Computed values

Pt₂GeSi [Pmc2₁, orthorhombic] was studied in GGA-PBEsol, where its maximum first-shell bond length around germanium equals 2.948 Å. GeSiO4 [Cmmm] (+1.2% uniaxial strain along [001]) was studied in GGA-PBEsol, where its maximum first-shell bond length around germanium equals 1.915 Å and its mean transverse strain ε_trans equals -0.380 %. Within rev-vdW-DF2, MgGeO2 [Cmc21] (+1.5% uniaxial strain along [010]) is found to have a maximum first-shell bond length around germanium of 2.195 Å and a mean transverse strain ε_trans of -0.394 %. Within r²SCAN, Co₂GeSi [P2₁, monoclinic] (-0.75% strain applied along the [100] axis) is found to have a maximum first-shell bond length around germanium of 2.816 Å and a mean transverse strain ε_trans of 0.228 %. orthorhombic nickel monogermanide [Pnma, orthorhombic] was studied in GGA-PBE, where its maximum first-shell bond length around germanium equals 2.523 Å. CoNiGeSi [Pmmm, orthorhombic] (under an applied pressure of 12 GPa) was studied in GGA-PBEsol, where its maximum first-shell bond length around germanium equals 2.418 Å and its (V − V_0)/V_0 equals -5.273 %. Ge₄SSe₂Te [Pm, monoclinic] (+1.5% strain applied along the [010] axis) was studied in rev-vdW-DF2, where its maximum first-shell bond length around germanium equals 2.793 Å and its mean transverse strain ε_trans equals -0.624 %. V₃GeN [Cmcm, orthorhombic] was studied in r²SCAN, where its maximum first-shell bond length around germanium equals 2.570 Å. Within r²SCAN, PtPdGeSi [Pm, monoclinic] (+0.8% strain applied along the [100] axis) is found to have a maximum first-shell bond length around germanium of 2.946 Å and a mean transverse strain ε_trans of -0.278 %. CoPt3GeSi3 [Pm] (+1% biaxial strain in the (010) plane) was studied in GGA-PBE, where its maximum first-shell bond length around germanium equals 2.774 Å and its out-of-plane strain normal to (010) equals -1.146 %. Within rev-vdW-DF2, SnGeSeTe [Pm, monoclinic] (under an applied pressure of 0.5 GPa) is found to have a maximum first-shell bond length around germanium of 2.798 Å and a (V − V_0)/V_0 of -1.742 %. Within GGA-PBEsol, Pd2Ni2GeSi3 [Pm] (-0.5% biaxial strain in the (001) plane) is found to have a maximum first-shell bond length around germanium of 2.528 Å and an out-of-plane strain normal to (001) of 0.551 %. Within GGA-PBEsol, GeSi₁₁ [Pmm2, orthorhombic] (+1% strain applied along the [010] axis) is found to have a maximum first-shell bond length around germanium of 2.412 Å and a mean transverse strain ε_trans of -0.228 %. orthorhombic germanium(II) sulfide [Pnma, orthorhombic] (+1% strain applied along the [010] axis) was studied in rev-vdW-DF2, where its maximum first-shell bond length around germanium equals 2.477 Å and its mean transverse strain ε_trans equals -0.455 %. Within GGA-PBEsol, Ge₂STe [Cm, monoclinic] (-1.5% strain applied along the [010] axis) is found to have a maximum first-shell bond length around germanium of 3.103 Å and a mean transverse strain ε_trans of 0.498 %. sodium metagermanate [Cmc2₁, orthorhombic] (under an applied pressure of 15 GPa) was studied in r²SCAN, where its maximum first-shell bond length around germanium equals 1.814 Å and its (V − V_0)/V_0 equals -15.93 %.